DFT results

Calculations on a regular Si-O bond near the interface of crystalline monoclinic HfO2(001) on amorphous SiO2 (0.6 Å into the amorphous SiO2 from interface 1, total charge 0, reaction: Si-O + HCl → Si-Cl + H-O) with r2SCAN+rVV10 (remark: one path at one site in one model; the bonds that change differ from those named; an end point may not be fully relaxed; not checked against measurements) yield a relative energy of the initial state (zero: separated neutral site and HCl gas molecule) of -0.39 eV, a transition-state energy relative to the isolated neutral site and gas-phase HCl of 1.62 eV and a formation energy of the final state from the neutral site and gas-phase HCl of 0.94 eV.